[harmonic transition-state theory on r2SCAN+rVV10//rev-vdW-DF2] reaction Ru(Cp)* → Ru* + (Cp)* on Ru(10-11) (remark: the same calculation in rev-vdW-DF2 missed its lab check on barriers; the saddle has no imaginary mode on a rigid slab; the barrier may be too low, as DFT didn't follow the whole path; DFT didn't follow the whole path): log10(k_f/s⁻¹) at 200 °C = 4.7, log10(k_f/s⁻¹) at 300 °C = 5.9, log10(k_f/s⁻¹) at 400 °C = 6.8, log10 k_b (s⁻¹ per site, unit coverages) at 300 °C = 4.1
[harmonic transition-state theory on r2SCAN+rVV10//rev-vdW-DF2] reaction MoCp(CO)2(NO)* + O* → Mo(CO)2(NO)* + cyclo[CH(O)CHCHCHCH]* on Mo(110) (remark: the same calculation in rev-vdW-DF2 missed its lab check on barriers; the path may rise further; only an estimate, as no saddle converged): log10 of the forward reaction rate per site in s⁻¹ at unit coverages and 200 °C = -40.3, log10 of the forward reaction rate per site in s⁻¹ at unit coverages and 300 °C = -30.8, log10 of the forward reaction rate per site in s⁻¹ at unit coverages and 400 °C = -24.1, log10 k_b (s⁻¹ per site, unit coverages) at 300 °C = -15.1